Task: estimate the HSE06 on r2SCAN geometries result for InAlP2 (P-4m2) with Ge on 6.25% of the P sites (1.4×10²¹ cm⁻³) (ordered alloy, periodic array of neutral dopants, at the undoped r2SCAN lattice, no spin-orbit coupling) (remark: not checked against measurements; its carriers are neither clearly free nor bound; the valence band edge is ill-defined).
Answer: calculated mean energy of the minority-spin impurity band in the gap (above the valence band edge) 0.56 eV, calculated bottom of the minority-spin impurity band in the gap (above the valence band edge) 0.42 eV, calculated top of the minority-spin impurity band in the gap (above the valence band edge) 0.93 eV, filling of the minority-spin impurity band in the gap 0.0 %, share on Ge of the minority-spin impurity band in the gap 26 % and share on Ge's neighbors of the minority-spin impurity band in the gap 27 %

Q: What does DD-PBE0 on HSE06 geometries give for a substitutional Zn atom next to a substitutional Se atom in c-silicon (charge +1, spin 1/2, about Cs symmetry, nucleus: Si with 4 Si at 2.36 to 2.37 Å, 3.82 Å from the atom with the most spin, mean of 2 alike) (remark: probably depends on the cell's size; the isotropic part lacks core polarization)?
A: The isotropic ²⁹Si hyperfine coupling a is -6.42 MHz and the axial ²⁹Si hyperfine coupling b (A∥ = a + 2b) is -3.91 MHz.

Task: estimate the r2SCAN-D4//ωB97X-D3(BJ) result for the gas-phase dissociation CoEt(CO)4 → Co(CO)4 + C2H5 (remark: not checked against measurements; the double hybrid and the other functionals disagree).
Answer: bond dissociation energy at 0 K 1.55 eV

Q: What does HSE06 on r2SCAN+rVV10 geometries give for polar orthorhombic (Pca21) ZrO2 with uncompensated vacancies on 3.12% of the O sites ((111) film at 0% biaxial strain, Zr32O62 cell, uniform polarization reversal with oxygen crossing the cation planes, through Pbcm) (remark: not checked against measurements)?
A: The switching barrier is 152.6 meV per formula unit.